Simulation summary

the aqueous cleavage of the Si-O bond of Si(OSiH3)(CH3)2-OSiH3 (a cluster model of a low-k organosilicate) by OH⁻ with N(CH3)4⁺, 3 further explicit waters, etchant at 1 mol/L, its parts already together, associative path / ωB97M-V/C-PCM//B3LYP-D4 (remark: this method missed its lab check; the change with temperature is unreliable) / log10 of the Eyring rate per bond in s⁻¹ (80 °C, 1 mol/L of preassociated etchant) 3.3
the aqueous cleavage of the Zr-N bond of ZrF3-NHZr(OH)3 (a cluster model of the oxidised surface of a nitride of Zr) by acid hydrolysis with H3O⁺, 3 further explicit waters, etchant at 1 mol/L, hydrolysis / ωB97M-V/C-PCM//B3LYP-D4 (remark: this method missed its lab check; the change with temperature is unreliable; the metal has fewer neighbors than in many solids, so may react far more easily than its film; the metal may hold too few waters; ωB97M-V's barriers on metals are below measured ones; forms with a further bridge, which can be much lower, were left out) / log10 of the Eyring rate per bond in s⁻¹ (80 °C, 1 mol/L of etchant) 1.6 / log10 of the Eyring rate per bond in s⁻¹ (160 °C, 1 mol/L of etchant) 3.7
Si–O bond cleavage in the low-k organosilicate cluster model Si(CH<sub>3</sub>)<sub>2</sub>(OH)–OSi(OH)<sub>3</sub> by HF with H<sub>3</sub>PO<sub>4</sub> in aqueous solution, 1 M pre-complexed etchant, +3 explicit H2O, associative route / ωB97M-V/C-PCM//B3LYP-D4 (remark: this method missed its lab check; the change with temperature is unreliable) / log10 of the Eyring rate per bond in s⁻¹ (80 °C, 1 mol/L of preassociated etchant) -2.7 / log10 of the Eyring rate per bond in s⁻¹ (160 °C, 1 mol/L of preassociated etchant) -2.0
Cl⁻-mediated splitting of WO<sub>2</sub>(OH)-OWO<sub>2</sub>OH (WO<sub>3</sub> model cluster) at its W–O bond under aqueous conditions, 3 added explicit waters, c(etchant) = 1 mol/L, via initial addition of the new group to the metal / LC-ωPBE-D3(BJ)/SMD//B3LYP-D4 (remark: this method missed its lab check; the change with temperature is unreliable; rough, as its top isn't a saddle; the metal has fewer neighbors than in many solids, so may react far more easily than its film; the metal may hold too few waters; ωB97M-V's barriers on metals are below measured ones; forms with a further bridge, which can be much lower, were left out) / log10 of the Eyring rate per bond in s⁻¹ (80 °C, 1 mol/L of etchant) 6.3
aqueous-phase reaction of OH⁻ with Ge(GeH<sub>3</sub>)<sub>2</sub>F-GeH<sub>3</sub> (Ge cluster model) that breaks the Ge-Ge bond, 3 additional explicit H₂O, etchant at 1 mol L⁻¹, associative reaction path / PBE0-D3(BJ)/SMD//B3LYP-D4 (remark: this method missed its lab check; the change with temperature is unreliable; ωB97M-V's barriers for Ge and SiGe are far above those from measured etch rates) / log10 of the Eyring rate per bond in s⁻¹ (80 °C, 1 mol/L of etchant) -0.9
aqueous cleavage of the Si-Si bond of Si(OH)3-SiH2PH2 (a cluster model of phosphorus-doped silicon) by water, pure water, 3 explicit water molecules added, via the associative pathway / DLPNO-CCSD(T)/CBS//B3LYP-D4 plus ωB97M-V/SMD solvation (remark: this method missed its lab check; the change with temperature is unreliable) / log10 of the Eyring rate per bond in s⁻¹ (80 °C, in pure water) -4.6 / log10 of the Eyring rate per bond in s⁻¹ (160 °C, in pure water) -3.1
the aqueous cleavage of the Hf-O bond of Hf(OH)3-OAl(OH)2(H2O) (a cluster model of doped or mixed HfO2) by HCl, 3 further explicit waters, etchant at 1 mol/L, its parts already together, direct path with no adduct / LC-ωPBE-D3(BJ)/SMD//B3LYP-D4 (remark: this method missed its lab check; the change with temperature is unreliable; the metal has fewer neighbors than in many solids, so may react far more easily than its film; the metal may hold too few waters; ωB97M-V's barriers on metals are below measured ones; forms with a further bridge, which can be much lower, were left out) / log10 of the Eyring rate per bond in s⁻¹ (80 °C, 1 mol/L of preassociated etchant) 3.9
Si-Ge bond breaking by OH⁻(aq) in SiGe modeled as a Si(GeH<sub>3</sub>)(OH)<sub>2</sub>-GeH<sub>3</sub> cluster, 2 additional explicit H₂O, etchant at 1 mol L⁻¹, associative reaction path / r2SCAN-D4/SMD//B3LYP-D4 (remark: this method missed its lab check; the change with temperature is unreliable; ωB97M-V's barriers for Ge and SiGe are far above those from measured etch rates) / log10 of the Eyring rate per bond in s⁻¹ (80 °C, 1 mol/L of etchant) 4.5
the aqueous cleavage of the Si-H bond of SiH(OH)2-H by F⁻, 3 further explicit waters, etchant at 1 mol/L, associative path / LC-ωPBE-D3(BJ)/SMD//B3LYP-D4 (remark: this method missed its lab check; the change with temperature is unreliable) / log10 of the Eyring rate per bond in s⁻¹ (80 °C, 1 mol/L of etchant) -1.5
the aqueous cleavage of the Hf-N bond of HfF3-NH2 (a cluster model of the oxidised surface of a nitride of Hf) by H3PO4, 3 further explicit waters, etchant at 1 mol/L, a path on which the metal first binds the new group / r2SCAN-D4/SMD//B3LYP-D4 (remark: this method missed its lab check; the change with temperature is unreliable; the metal has fewer neighbors than in many solids, so may react far more easily than its film; the metal may hold too few waters; ωB97M-V's barriers on metals are below measured ones) / log10 of the Eyring rate per bond in s⁻¹ (80 °C, 1 mol/L of etchant) 5.4 / log10 of the Eyring rate per bond in s⁻¹ (160 °C, 1 mol/L of etchant) 6.7
reaction Si(SiH<sub>3</sub>)(OH)<sub>2</sub>-SiH<sub>3</sub> + HF (Si-Si cleavage, aqueous, Si cluster model), 2 additional explicit H₂O, etchant at 1 mol L⁻¹, associative reaction path / PBE0-D3(BJ)/SMD//B3LYP-D4 (remark: this method missed its lab check; the change with temperature is unreliable) / log10 of the Eyring rate per bond in s⁻¹ (80 °C, 1 mol/L of etchant) -0.8
the aqueous cleavage of the Si-N bond of Si(OSi(OH)3)(OH)2-NHSiH3 (a cluster model of nitride with silica on it) by HF with H3PO4, 3 further explicit waters, etchant at 1 mol/L, its parts already together, associative path / ωB97M-V/C-PCM//B3LYP-D4 (remark: this method missed its lab check; the change with temperature is unreliable; ωB97M-V's Si-N barriers are far below those from measured etch rates) / log10 of the Eyring rate per bond in s⁻¹ (80 °C, 1 mol/L of preassociated etchant) 7.0 / log10 of the Eyring rate per bond in s⁻¹ (160 °C, 1 mol/L of preassociated etchant) 5.8
Si–O scission in Si(OH)<sub>3</sub>-OH by H<sub>3</sub>PO<sub>4</sub>(aq), associative path, 1 extra explicit water, 1 M etchant / ωB97M-V/C-PCM//B3LYP-D4 (remark: this method missed its lab check; the change with temperature is unreliable) / log10 of the Eyring rate per bond in s⁻¹ (80 °C, 1 mol/L of etchant) 3.0 / log10 of the Eyring rate per bond in s⁻¹ (160 °C, 1 mol/L of etchant) 2.9
aqueous cleavage of the Si-O bond of Si(OH)3-OB(OH)3⁻ (a cluster model of borosilicate glass) by two HF, 1 M pre-complexed etchant, +3 explicit H2O, associative route / PBE0-D3(BJ)/SMD//B3LYP-D4 (remark: this method missed its lab check; the change with temperature is unreliable) / log10 of the Eyring rate per bond in s⁻¹ (80 °C, 1 mol/L of preassociated etchant) 2.7
aqueous reaction of Br<sub>2</sub> with Ge(GeH<sub>3</sub>)(OH)<sub>2</sub>-GeH<sub>3</sub> (a model cluster for germanium) that oxidizes the Ge–Ge bond, etchant conc. 1 M, single-step oxidation, 3 added explicit H₂O / LC-ωPBE-D3(BJ)/SMD//B3LYP-D4 (remark: this method missed its lab check; the change with temperature is unreliable; ωB97M-V's barriers for Ge and SiGe are far above those from measured etch rates) / log10 of the Eyring rate per bond in s⁻¹ (80 °C, 1 mol/L of etchant) -2.9
aqueous Ge–Ge hydrolysis of the germanium model cluster Ge(OH)<sub>2</sub>F–GeH<sub>3</sub>, pure water, 3 explicit water molecules added, via the associative pathway / r2SCAN-D4/SMD//B3LYP-D4 (remark: this method missed its lab check; the change with temperature is unreliable; ωB97M-V's barriers for Ge and SiGe are far above those from measured etch rates) / log10 of the Eyring rate per bond in s⁻¹ (80 °C, in pure water) -10.6 / log10 of the Eyring rate per bond in s⁻¹ (160 °C, in pure water) -7.8
breaking of the silicon-silicon bond in Si(SiH<sub>3</sub>)<sub>3</sub>-SiH<sub>3</sub> (a molecular model of silicon) by the OH⁻ ion in water, 3 additional explicit H₂O, etchant at 1 mol L⁻¹, associative reaction path / ωB97M-V/C-PCM//B3LYP-D4 (remark: this method missed its lab check; the change with temperature is unreliable) / log10 of the Eyring rate per bond in s⁻¹ (80 °C, 1 mol/L of etchant) 3.8
aqueous cleavage of the Si-H bond of Si-H at a corner of a ten-atom cage cut from silicon and capped with H, as on a (111) face (a cluster model of silicon) by HF with H3O⁺, extra explicit H2O: 3, etchant: 1 mol/L, preassociated, pathway: direct, no adduct / r2SCAN-D4/SMD//B3LYP-D4 (remark: this method missed its lab check; the change with temperature is unreliable) / log10 of the Eyring rate per bond in s⁻¹ (80 °C, 1 mol/L of preassociated etchant) -7.8
SiH<sub>3</sub>-SiH<sub>3</sub> as a silicon cluster model, Si-Si bond oxidized by H<sub>2</sub>O<sub>2</sub>(aq), 2 extra explicit H2O, [etchant] = 1 M, multistep oxidation pathway / LC-ωPBE-D3(BJ)/SMD//B3LYP-D4 (remark: this method missed its lab check; the change with temperature is unreliable) / log10 of the Eyring rate per bond in s⁻¹ (80 °C, 1 mol/L of etchant) -7.9
acid hydrolysis of the Si–N bond in the silicon nitride cluster model SiF<sub>3</sub>-NHSiH<sub>3</sub> by H<sub>3</sub>O⁺ in aqueous solution, 4 additional explicit H₂O, etchant at 1 mol L⁻¹, associative reaction path / r2SCAN-D4/SMD//B3LYP-D4 (remark: this method missed its lab check; the change with temperature is unreliable; probably too high, as the hydronium must stay beside the bond; ωB97M-V's Si-N barriers are far below those from measured etch rates) / log10 of the Eyring rate per bond in s⁻¹ (80 °C, 1 mol/L of etchant) 5.9 / log10 of the Eyring rate per bond in s⁻¹ (160 °C, 1 mol/L of etchant) 5.4
Si-O bond breaking by HF<sub>2</sub>⁻(aq) in SiO<sub>2</sub> modeled as a SiF<sub>3</sub>-OSi(OH)<sub>3</sub> cluster, no further explicit waters, etchant at 1 mol/L, associative path / ωB97M-V/C-PCM//B3LYP-D4 (remark: this method missed its lab check; the change with temperature is unreliable; with so few waters the barrier may be far off) / log10 of the Eyring rate per bond in s⁻¹ (80 °C, 1 mol/L of etchant) 3.9
water-induced Nb–O bond scission in aqueous NbO(OH)₂-ONbO(OH)₂ (a molecular model of Nb₂O₅), neat H₂O, hydrolytic route, 3 added explicit H₂O / ωB97M-V/C-PCM//B3LYP-D4 (remark: this method missed its lab check; the change with temperature is unreliable; the metal has fewer neighbors than in many solids, so may react far more easily than its film; the metal may hold too few waters; ωB97M-V's barriers on metals are below measured ones; forms with a further bridge, which can be much lower, were left out) / log10 of the Eyring rate per bond in s⁻¹ (80 °C, in pure water) 5.2 / log10 of the Eyring rate per bond in s⁻¹ (160 °C, in pure water) 6.5
breaking of the silicon-silicon bond in Si(SiH<sub>3</sub>)<sub>2</sub>F-SiH<sub>3</sub> (a molecular model of silicon) by the NH<sub>2</sub>O⁻ ion in water, 3 additional explicit H₂O, etchant at 1 mol L⁻¹, associative reaction path / r2SCAN-D4/SMD//B3LYP-D4 (remark: this method missed its lab check; the change with temperature is unreliable; rough, as its top isn't a saddle) / log10 of the Eyring rate per bond in s⁻¹ (80 °C, 1 mol/L of etchant) 3.0
the aqueous oxidation of the Al-As bond of AlCl2(H2O)-AsH2 (a cluster model of AlAs) by H2O2, 3 further explicit waters, etchant at 1 mol/L, multistep oxidation / ωB97M-V/C-PCM//B3LYP-D4 (remark: this method missed its lab check; the change with temperature is unreliable; B3LYP-D4 and ωB97M-V disagree, so the saddle may be misplaced; probably too high, as this functional overestimates saddles with a long O-O bond; the metal has fewer neighbors than in many solids, so may react far more easily than its film; the metal may hold too few waters; ωB97M-V's barriers on metals are below measured ones) / log10 of the Eyring rate per bond in s⁻¹ (80 °C, 1 mol/L of etchant) -0.6